Computed values

Lu2Co3Si5 (C2/c, #15) was studied in DFT (r2SCAN), where its density equals 7.87 g/cm³, its energy above competing phases equals -6 meV/atom, its cohesive energy equals 5.31 eV/atom and its states at Fermi level equals 0.30 per eV per atom.
YZnAsO (P4/nmm, #129) was studied in r2SCAN+rVV10, where its density equals 6.00 g/cm³, its energy above competing phases equals -39 meV/atom and its cohesive energy equals 5.05 eV/atom.
Within r2SCAN+U+rVV10, CuCrO4 (Cmcm, #63) is found to have a density of 4.31 g/cm³ and an energy above competing phases of -23 meV/atom.
Fe15O16 (P1, #1) was studied in r2SCAN+U, where its density equals 5.59 g/cm³ and its energy above competing phases equals 36 meV/atom.
thortveitite (Sc2Si2O7) (C2/m, #12) (no spin) was studied in DFT (r2SCAN), where its density equals 3.39 g/cm³ and its cohesive energy equals 6.83 eV/atom. When Sc2Si2O7 (thortveitite, C2/m) is measured, the density is 3.3 g/cm³.
CeRu4As12 (Im-3, #204) was studied in DFT (r2SCAN), where its density equals 7.73 g/cm³, its energy above competing phases equals -23 meV/atom, its cohesive energy equals 4.29 eV/atom and its states at Fermi level equals 0.05 per eV per atom.
Ca2BeN2 (C2/m, #12) was studied in DFT (r2SCAN), where its density equals 2.69 g/cm³, its energy above competing phases equals 39 meV/atom and its cohesive energy equals 4.61 eV/atom.
Within r2SCAN+U, perovskite TlCrO3 is found to have a density of 9.11 g/cm³ and an energy above competing phases of 50 meV/atom.